formula, symmetry, system, method, remark, result
"hydroxylated m-ZrO₂(1̄11) with 2.3 terminal OH, 2.3 bridging OH and 2.3 H₂O per nm²", -, "C atom (in C2H5Zn; bonded to 3 H and C) of the adsorbed product of the step O-H* + ZnEt2 → O-ZnEt* + C2H6, coverage 0.75 per nm²", r²SCAN on r²SCAN+rVV10 geometries, the product may have lower forms, "Bader charge of C (ground state) 0.02 e; Bader charge of C (with the core hole, counting its charge) -1.07 e; adsorbate's gain of Bader electrons with the core hole (which overstates the charge transfer) 0.14"
the gas-phase ligand exchange Hf(CH3)2I2 + Al(CH3)3 → Hf(CH3)3I + Al(CH3)2I, -, -, collision-limit rate theory on CCSD(T)//ωB97X-D3(BJ), "not checked against measurements; no saddle was found, and the real rate may be far lower", "log10 of an upper bound on the rate constant in cm³ molecule⁻¹ s⁻¹ (100 °C, high-pressure limit) -13.4; log10 of an upper bound on the rate constant in cm³ molecule⁻¹ s⁻¹ (200 °C, high-pressure limit) -12.4; log10 of an upper bound on the rate constant in cm³ molecule⁻¹ s⁻¹ (300 °C, high-pressure limit) -11.7; log10 of an upper bound on the rate constant in cm³ molecule⁻¹ s⁻¹ (400 °C, high-pressure limit) -11.2"
amorphous indium zinc oxide with an atomic In:Zn ratio of 1:2, -, "Zn atom (bonded to 4 O; 3.82 Å from the defect) at interstitial H (charge -1; as a hydroxyl; nearest metals Zn at 2.2 Å, Zn at 2.4 Å, Zn at 2.5 Å, In at 2.7 Å and In at 2.7 Å)", r²SCAN, "not checked against measurements; a learned potential made the glass; metals trap two of the electrons, and in HSE06 such forms are almost never as stable as charge +1; includes a lasting rearrangement of the glass; without the cell's charged background, about 0.2 eV higher per unit of positive charge; with the core hole its sign may differ", initial-state Zn 1s binding-energy shift (relative to its element's mean in the defect-free film) -0.03 eV; initial-state Zn 1s binding-energy shift (relative to the same atom without the defect) -0.06 eV
O₃ on bare Ge(111)-(2×2) featuring adatoms and rest atoms, -, "coverage 0.60 per nm², intact", HSE06-D3//r²SCAN+rVV10, "the same calculation in r2SCAN+rVV10 missed its lab check; at best metastable, as a reacted form is lower in r2SCAN+rVV10; a bond of the surface opens", adsorption energy (negative if bound) -2.86 eV
zinc-blende GaAs, F-43m, "Se on As's site next to a vacancy of Ga, charge -1, spin 1/2, about Cs symmetry, nucleus: Ga with 4 As at 2.43 to 2.48 Å, 2.43 Å from the atom with the most spin, mean of 2 alike", r²SCAN on HSE06 geometries, probably depends on the cell's size, net spin on the atom (in its Voronoi cell) 0.007 electrons
ordered Hf₀.₅Zr₀.₅O₂, P1̄, "substitutional K on the Hf site (K(Hf)), an ordered alloy", r²SCAN with HSE06 band edges + a polaron self-interaction correction, a charge may not be stable, zero phonon line (electron capture at charge -2) 3.63 eV; relaxation energy (electron capture at charge -2) 1.38 eV; mean phonon energy (electron capture at charge -2) 63 meV; lower bound on the Huang Rhys factor (electron capture at charge -2) 22.1; classical barrier to nonradiative capture (electron capture at charge -2) 0.91 eV; emission width at 300 K (electron capture at charge -2) 0.76 eV
"AlH(CH₃)₂(ads) → AlH(CH₃)(ads) + CH₃(ads) on RuAl(100) (Al termination, Cl precoverage 5.6 nm⁻²)", -, 1.07 nm² cell, r²SCAN+rVV10//rev-vdW-DF2, this method puts whole depositions too far uphill; the search may have missed a lower arrangement of the layer, reaction energy (each species adsorbed separately) 0.25 eV
(001)-oriented polar orthorhombic HfO₂ film (space group Pca2_1) between two short-circuited IrAl(110) electrodes, -, "8 cation planes thick, CsCl-type IrAl strained to fit the film, abrupt single-domain model, polarization counted from cubic fluorite", LDA on r²SCAN+rVV10 geometries, the same calculation in r2SCAN+rVV10 missed its lab check; sensitive to the k-mesh; includes any change in the interface's bonding, change in the electron barrier on polarization switching (pointing away from the electrode minus toward it) -0.27 eV
isolated W adatom on Mo(110) with 25% Pd in the top layer, -, -, transition-state theory on PBEsol with r²SCAN+rVV10's prefactor, not checked against measurements; the added element's arrangement is assumed, rate per path of hopping in the easiest direction (25 °C) 1e-10 s⁻¹; rate per path of hopping in the easiest direction (100 °C) 3e-06 s⁻¹; rate per path of hopping in the easiest direction (250 °C) 0.37 s⁻¹; rate per path of hopping in the easiest direction (400 °C) 250 s⁻¹
hafnon (HfSiO₄), -, "substitutional Co on the Hf site (Co(Hf)), charge +1, spin 3, about C1 symmetry, nucleus: O with 1 Si at 1.67 Å and 1 Hf at 2.15 Å, 2.86 Å from the atom with the most spin", HSE, "a lower, rearranged state exists; the ground state is unsure", principal ¹⁷O hyperfine value (smallest in size) 10.9 MHz; principal ¹⁷O hyperfine value (middle in size) 11.6 MHz; principal ¹⁷O hyperfine value (largest in size) -46.7 MHz; core-polarization part of the isotropic ¹⁷O hyperfine coupling 16.2 MHz
sapphire (Al₂O₃), -, "interstitial Ta (Taᵢ), net spin 1 μB at charge 0 and 2 μB at charge -1, in a metastable form at charge 0", DD-r²SCAN + one-dimensional multiphonon theory with HSE06 coupling, "one charge is never the lowest (negative U); the spin is unsure; one vibration describes it poorly; the carrier changes its orbital on the way; from an extrapolated curve; such values missed their lab check badly, and real capture can be far faster", direct multiphonon capture cross-section at 300 K (electron capture at charge 0) 1.8e-16 cm²
amorphous 2:1:3 indium-gallium-zinc oxide, -, "O atom (neighbours Zn at 2.00 Å (which has 4 O), In at 2.07 Å (4 O), Zn at 2.13 Å (4 O), In at 2.20 Å (4 O); 3.01 Å from the defect) at an O vacancy holding two H (charge 0; as two H on metals; the missing O was bonded to 4 In; nearest metals In at 2.2 Å, In at 2.3 Å, In at 2.4 Å, In at 2.8 Å and Zn at 3.0 Å)", r²SCAN, not checked against measurements; a learned potential made the glass; with the core hole its sign may differ, initial-state O 1s binding-energy shift (relative to its element's mean in the defect-free film) 0.25 eV; initial-state O 1s binding-energy shift (relative to the same atom without the defect) 0.46 eV
amorphous gallium zinc oxide with an atomic Ga:Zn ratio of 5:1, -, "O atom (bonded to 3 Ga; 3.22 Å from the defect) at an O vacancy holding one H (charge -1; as H on metal; the missing O was bonded to 2 Ga and 1 Zn; nearest metals Ga at 1.4 Å, Ga at 1.8 Å, Zn at 2.8 Å, Ga at 3.2 Å and Ga at 3.3 Å)", HSE06 on r²SCAN geometries, such values missed their lab check; a learned potential made the glass; metals trap two of the electrons, quadrupole coupling C_Q of ¹⁷O -3.54 MHz
inward diffusion of O at the Ru(10-11) surface, -, "the most weakly bound atom of an adsorbed layer of 15.1 O atoms/nm² (10 per cell), with the others left on the surface, from its most stable site up to 2.15 Å deep to that 2.15 to 4.3 Å deep", RPBE + harmonic transition-state theory on rescaled rev-vdW-DF2 geometries and vibrations, not checked against measurements, log10 of the rate constant in s⁻¹ (200 °C) -9.6; log10 of the rate constant in s⁻¹ (300 °C) -5.6; log10 of the rate constant in s⁻¹ (400 °C) -2.8
amorphous In-Ga-Zn oxide (In:Ga:Zn = 5:1:6), -, "Zn atom (neighbours O at 1.88, 1.90 and 2.13 Å; H at 1.63 Å; nearest metal Zn at 2.78 Å; 1.63 Å from the defect) at an O vacancy holding one H (charge -1; as H on metal; the missing O was bonded to 1 In and 2 Zn; nearest metals Zn at 1.9 Å, Zn at 2.0 Å, In at 2.4 Å, In at 2.7 Å and Zn at 2.8 Å)", HSE06 ΔSCF on r²SCAN geometries, "not checked against measurements; a learned potential made the glass; metals trap two of the electrons, and in HSE06 such forms are almost never as stable as charge +1; without the cell's charged background, about 0.2 eV higher per unit of positive charge", core-level Zn 2p binding-energy shift (relative to its element's mean in the defect-free film) 0.34 eV
amorphous 4:1:1 indium-gallium-zinc oxide, -, "Zn atom (bonded to 4 O; 2.74 Å from the defect) at an O vacancy (charge +2; the missing O was bonded to 3 In and 1 Ga; nearest metals Ga at 2.3 Å, In at 2.6 Å, In at 2.6 Å, In at 2.6 Å and Zn at 2.7 Å)", LAK on r²SCAN geometries, such values missed their lab check; a learned potential made the glass, quadrupole coupling C_Q of ⁶⁷Zn -14.1 MHz
the reaction SiH3N(CH3)2* → SiH2N(CH3)2* + H* on Si-terminated C54-TiSi2(111) precovered with 13.2 F per nm², -, 1.36 nm² cell, harmonic transition-state theory on optB88-vdW//rev-vdW-DF2, "the same calculation in rev-vdW-DF2 missed its lab check on clean surfaces' barriers; the surface itself rearranges; the layer rearranges into a lower form than its reference; it may split as it lands; the layer has a lower arrangement that the search missed; the barrier may be too high, as the path starts above the reactants' lowest state; counts from the reactant's rearranged layer; the top may be too high, as its layer is in a higher form than the reactant's; the search may have missed a lower arrangement of the layer; may include a further rebuilding of the surface; the layer is metastable; may be too fast, as any rise to the separated fragments isn't counted", log10 of the forward rate constant in s⁻¹ (200 °C) -0.3; log10 of the forward rate constant in s⁻¹ (300 °C) 2.3; log10 of the forward rate constant in s⁻¹ (400 °C) 4.1
baddeleyite-type HfO₂, -, "complex of substitutional Al on the Hf site and substitutional Ti on the Hf site (Al(Hf)–Ti(Hf)), charge 0, spin 1/2, about C1 symmetry", HSE, "a lower, rearranged state exists", net spin on all the Al atoms -0.01 electrons; net spin on all the Hf atoms -0.01 electrons; net spin on all the O atoms 1.04 electrons; net spin on all the Ti atoms -0.02 electrons
a single Bi adatom at a B step (with a triangular microfacet) of Pd(111), -, -, transition-state theory on PBEsol, the same calculation in r2SCAN+rVV10 missed its lab check on barriers; the program warned about an electronic state, rate per path of hopping along the step's foot (25 °C) 310 s⁻¹; rate per path of hopping along the step's foot (100 °C) 27000 s⁻¹; rate per path of hopping along the step's foot (250 °C) 4.4e+06 s⁻¹; rate per path of hopping along the step's foot (400 °C) 7.3e+07 s⁻¹
amorphous indium gallium oxide with an atomic In:Ga ratio of 1:1, -, "O atom (bonded to 2 In and 1 Ga at 1.91 to 2.14 Å), defect-free, quenched sample 8", HSE06 on r²SCAN geometries, such values missed their lab check; a learned potential made the glass, quadrupole coupling C_Q of ¹⁷O 6.00 MHz
"solution-phase (water) cleavage of Ge-H in cluster Ge(SiH₃)₃-H representing SiGe, by H2O aided by H₃PO₄", -, "3 further explicit waters, etchant at 1 mol/L, direct path with no adduct", LC-ωPBE-D3(BJ)/SMD//B3LYP-D4, this method missed its lab check, "Gibbs energy of the reactant complex relative to the separated reactants (25 °C) 31.4 kJ/mol; Gibbs energy of the transition state relative to the separated reactants (Ge-O forms, Ge-H breaks and H transfer, 25 °C) 152.6 kJ/mol; Gibbs energy of the product complex relative to the separated reactants (25 °C) 42.2 kJ/mol"
SiO₂ on 4H-SiC(0001) and (000-1), -, "Si vacancy (charge +1; spin moment 1 μB; 6.4 Å into the 4H-SiC from the interface at the C face (000-1) of 4H-SiC; nearest its centre are C at 0.5 Å, C at 1.7 Å and C at 1.7 Å) in a stack", PBEsol on HSE06 geometries, atoms' shifts narrowly missed their lab check; one small model of the interface; atoms move off their sites, "initial-state C 1s binding-energy shift caused by the defect (one atom 0.5 Å from the defect's centre) 2.75 eV; initial-state C 1s binding-energy shift caused by the defect (one atom 1.7 Å from the defect's centre, the lower in value of 2 sorts there) 1.06 eV; initial-state C 1s binding-energy shift caused by the defect (mean over 2 atoms 1.7 Å from the defect's centre, the higher in value of 2 sorts there) 1.15 eV; initial-state Si 2p binding-energy shift caused by the defect (mean over 5 atoms 3.0 Å from the defect's centre, the lower in value of 2 sorts there) 0.41 eV; initial-state Si 2p binding-energy shift caused by the defect (one atom 3.0 Å from the defect's centre, the higher in value of 2 sorts there) 0.46 eV; initial-state C 1s binding-energy shift caused by the defect (one atom 3.1 Å from the defect's centre) 0.59 eV"
beta-Ga₂O₃, C2/m, "complex of substitutional C on the O site and substitutional Ge on the Ga site (C(O)–Ge(Ga)), charge 0, spin 1/2, on the Ga site with 4 O at a mean 1.84 Å and the O site with 3 Ga at a mean 1.87 Å, about C1 symmetry, nucleus: O with 3 Ga at 1.85 to 1.94 Å, 2.96 Å from the atom with the most spin", r²SCAN on HSE06 geometries, -, quadrupole coupling eQVzz/h of ¹⁷O 6.46 MHz; net spin on the atom (in its Voronoi cell) 0.033 electrons
SiO₂/Si(110), -, Si atom (bonded to 1 O at 1.66 Å and 3 Si at 2.35 to 2.39 Å; 5.2 Å from the defect's centre; 1.0 Å into the Si from the interface) at interstitial H (charge -1; 1.3 Å into the amorphous SiO2 from the interface) in a stack, HSE, one small model of the interface, intrinsic-atomic-orbital (IAO) charge of Si (ground state) 0.50 e
t-phase Hf₀.₅Zr₀.₅O₂ (P42/nmc) with 6.25% Na (cation-site basis) and 4.69% compensating O vacancies (O-site basis), -, "stress-free, one quasi-random Hf15Zr15Na2O61 cell", r²SCAN+rVV10, "not checked against measurements; the tetragonal cell is distorted, and is tetragonal only on average", shortest edge of the pseudocubic cell 5.093 Å; middle edge of the pseudocubic cell 5.096 Å; longest edge of the pseudocubic cell 5.121 Å
silicon (110) passivated with hydrogen except at the sites involved, -, "reaction CH3* + H* → CH4(g) (recombinative desorption) at two top atoms that face each other across a trough (Si-CH3 and Ge-H), 1.25 nm² cell", HSE06-D3(BJ)//r²SCAN+rVV10, r2SCAN+rVV10 missed its lab check on barriers, activation barrier (from the start of the path) 2.65 eV; reverse barrier (from the adsorbed products) 0.98 eV
"initially bare Ir(111), after adsorbing 15.7 O per nm²", -, "removal of one surface atom as IrO3(g), 0.76 nm² cell", RPBE//r²SCAN+rVV10, "not checked against measurements; a rebuilt layer, which a real surface needn't reach; an upper bound", "removal energy (at the easiest site found, with any ligands taken from the surface) 0.62 eV"
"SiO₂(101) (α-cristobalite, 4.9 single silanols/nm²)", -, "band of the rock of CH3 bonded to Si (mixed with the antisymmetric Si-C stretch of CH3 bonded to Si; the 2nd highest in wavenumber of 3 such; 2 modes per cell) at the reacting site before the step O-SiMe3* + Si2Cl6 → O-Si(SiCl3)Cl2* + SiMe3Cl (earlier: SiMe3(NMe2) binds at O-H and loses NMe2 as HNMe2; SiCl3 = trichlorosilyl), 1.6 nm² cell", r²SCAN+rVV10, not checked against measurements, "infrared intensity (per cell, field normal to the surface) 0.1 km/mol"
O/W(110) at a coverage of 10.6 atoms/nm², -, "recoil ejection of W from the surface, kick along the outward normal to the W atom, which has 10 W-W and 3 W-O bonds to the surface and lies 1.16 Å below the highest atom, 0.85 nm² cell at 0 K, one trajectory after a recoil of 17.97 eV", r²SCAN molecular dynamics, -, kinetic energy of the W along the normal (at 13.65 fs) 15.46 eV; kinetic energy of the W along the normal (at 25.17 fs) 13.49 eV; kinetic energy of the W along the normal (at 39.76 fs) 12.27 eV; kinetic energy of the W along the normal (at 52.59 fs) 10.75 eV; kinetic energy of the W along the normal (at 69.16 fs) 9.24 eV; kinetic energy of the W along the normal (at 86.98 fs) 6.39 eV
wurtzite CdS, -, substitutional Bi on the Cd site (Bi(Cd)), r²SCAN+rVV10 with HSE06 band edges, a further charge may be stable, highest stable charge 1 e; lowest stable charge 0.00 e
rutile SnO₂, P4₂/mnm, "Coᵢ migration, path: the lowest for long-range travel along one line, charge +3", r²SCAN, a change of spin could lower the barrier; not checked against measurements, migration barrier 1.01 eV; migration volume (positive if pressure raises the barrier) 4.0 Å³
amorphous indium gallium oxide with an atomic In:Ga ratio of 3:1, -, "In atom (bonded to 6 O; 2.70 Å from the defect) at interstitial H (charge +1; as a hydroxyl; nearest metals Ga at 2.5 Å, In at 2.5 Å, Ga at 2.7 Å, In at 2.7 Å and Ga at 3.0 Å)", r²SCAN, "not checked against measurements; a learned potential made the glass; includes a lasting rearrangement of the glass; without the cell's charged background, about 0.2 eV higher per unit of positive charge; with the core hole its sign may differ", initial-state In 1s binding-energy shift (relative to its element's mean in the defect-free film) -0.27 eV; initial-state In 1s binding-energy shift (relative to the same atom without the defect) -0.07 eV